| crystal | space group | case | theory | result |
|---|---|---|---|---|
| ZnTiIr2 | #225 | -1.6% biaxial strain in the (111) plane | PBE | a 6.086 Å; ρ_calc 14.67 g/cm³; nearest-neighbor distance averaged over all atoms 2.619 Å; shortest Ti–neighbor distance in the first coordination shell 2.618 Å; distance from titanium to the furthest atom in its first coordination sphere 2.686 Å; out-of-plane strain normal to (111) 1.182 % |
| Cs2NaAlCl6 | #225 | -3% biaxial strain in the (001) plane, other dimensions held | SevenNet-l3i5 (machine-learned potential) | E_strain 8.477 meV per atom; avg. in-plane stress (+ = tension) -1.735 GPa |